DFT results

At the DFT (r2SCAN) level, CoTi3I2 in P63mc (remark: only rough, in a semimetal) shows a median-to-maximum ratio of the plasma frequencies along the three principal axes of 1. According to r²SCAN+rVV10, La8GeSb5 in I-4, no. 82 has a median-to-maximum ratio of the plasma frequencies along the three principal axes of 1, an α_sol (flat surface) of 58 %, a T_vis (daylight, 10 nm thick film) of 43 %, a −ε′/ε″ (633 nm) of 0.00, a reflectivity R(λ = 633 nm) of 31 % and a reflectance contrast between polarisations at 633 nm of 2 points. At the DFT (r2SCAN) level, Pd2Cu5Be5 in P-3m1, no. 164 shows a median-to-maximum ratio of the plasma frequencies along the three principal axes of 1, an α_sol (flat surface) of 16 %, a T_vis (daylight, 10 nm thick film) of 51 %, a −ε′/ε″ (532 nm) of 1.74, a reflectivity R(λ = 532 nm) of 73 % and a reflectance contrast between polarisations at 532 nm of 4 points. At the DFT (r2SCAN) level, BaPd in Cmcm, no. 63 shows a median-to-maximum ratio of the plasma frequencies along the three principal axes of 0.71, an α_sol (flat surface) of 53 %, a T_vis (daylight, 10 nm thick film) of 38 %, a −ε′/ε″ (633 nm) of 0.00, a reflectivity R(λ = 633 nm) of 42 % and a reflectance contrast between polarisations at 633 nm of 15 points. At the r²SCAN+rVV10 level, Sr2LaO3 in R-3m, no. 166 (remark: only rough, in a semimetal) shows a median-to-maximum ratio of the plasma frequencies along the three principal axes of 1. At the DFT (r2SCAN) level, Ca2Pd2Sn in C2/c, no. 15 shows a median-to-maximum ratio of the plasma frequencies along the three principal axes of 0.63, an α_sol (flat surface) of 42 %, a T_vis (daylight, 10 nm thick film) of 35 %, a −ε′/ε″ (633 nm) of 0.38, a reflectivity R(λ = 633 nm) of 60 % and a reflectance contrast between polarisations at 633 nm of 15 points. At the DFT (r2SCAN) level, Cs2Au3 in R-3m, no. 166 shows a median-to-maximum ratio of the plasma frequencies along the three principal axes of 1, an α_sol (flat surface) of 58 %, a −ε′/ε″ (1550 nm) of 0.83, a reflectivity R(λ = 1550 nm) of 61 % and a reflectance contrast between polarisations at 1550 nm of 48 points. At the DFT (r2SCAN) level, Mg3Sn in Pm-3m, no. 221 shows a median-to-maximum ratio of the plasma frequencies along the three principal axes of 1, an α_sol (flat surface) of 29 %, a T_vis (daylight, 10 nm thick film) of 9 %, a −ε′/ε″ (800 nm) of 0.51, a reflectivity R(λ = 800 nm) of 67 % and a reflectance contrast between polarisations at 800 nm of 0 points. At the DFT (r2SCAN) level, Ba2ZrWO6 in Fm-3m, no. 225 shows a median-to-maximum ratio of the plasma frequencies along the three principal axes of 1, an α_sol (flat surface) of 59 %, a T_vis (daylight, 200 nm thick film) of 50 %, a −ε′/ε″ (555 nm) of 0.00 and a reflectivity R(λ = 555 nm) of 8 %. According to DFT (r2SCAN), LiMgZnNb4N7 in R3m, no. 160 has a median-to-maximum ratio of the plasma frequencies along the three principal axes of 1, an α_sol (flat surface) of 55 %, a T_vis (daylight, 10 nm thick film) of 41 %, a −ε′/ε″ (633 nm) of 0.00, a reflectivity R(λ = 633 nm) of 30 % and a reflectance contrast between polarisations at 633 nm of 11 points. At the DFT (r2SCAN) level, A15 Mo3Pt shows a median-to-maximum ratio of the plasma frequencies along the three principal axes of 1, an α_sol (flat surface) of 30 %, a T_vis (daylight, 200 nm thick film) of 0.00 %, a −ε′/ε″ (555 nm) of 0.32, a reflectivity R(λ = 555 nm) of 69 % and a reflectance contrast between polarisations at 555 nm of 0 points. At the DFT (r2SCAN) level, Cs3AgAu3 in Cmcm, no. 63 shows a median-to-maximum ratio of the plasma frequencies along the three principal axes of 0.54, an α_sol (flat surface) of 60 %, a −ε′/ε″ (1064 nm) of 0.31, a reflectivity R(λ = 1064 nm) of 48 % and a reflectance contrast between polarisations at 1064 nm of 43 points. According to DFT (r2SCAN), Mg7Si2B10 in Pmn21, no. 31 has a median-to-maximum ratio of the plasma frequencies along the three principal axes of 0.68, an α_sol (flat surface) of 38 %, a T_vis (daylight, 10 nm thick film) of 36 %, a −ε′/ε″ (633 nm) of 0.43, a reflectivity R(λ = 633 nm) of 56 % and a reflectance contrast between polarisations at 633 nm of 17 points. According to DFT (r2SCAN), β-elemental tantalum in P42/mnm, no. 136 has a median-to-maximum ratio of the plasma frequencies along the three principal axes of 0.86, an α_sol (flat surface) of 36 %, a T_vis (daylight, 200 nm thick film) of 0.00 %, a −ε′/ε″ (555 nm) of 0.12, a reflectivity R(λ = 555 nm) of 60 % and a reflectance contrast between polarisations at 555 nm of 2 points. According to DFT (r2SCAN), Sc3SiN2 in P63/mmc, no. 194 has a median-to-maximum ratio of the plasma frequencies along the three principal axes of 1, an α_sol (flat surface) of 48 %, a T_vis (daylight, 200 nm thick film) of 0.00 %, a −ε′/ε″ (555 nm) of 0.04, a reflectivity R(λ = 555 nm) of 45 % and a reflectance contrast between polarisations at 555 nm of 17 points. According to DFT (r2SCAN), Sr2AlIrO6 in Fm-3m, no. 225 has a median-to-maximum ratio of the plasma frequencies along the three principal axes of 1, an α_sol (flat surface) of 66 %, a T_vis (daylight, 200 nm thick film) of 25 %, a −ε′/ε″ (555 nm) of 0.00 and a reflectivity R(λ = 555 nm) of 12 %.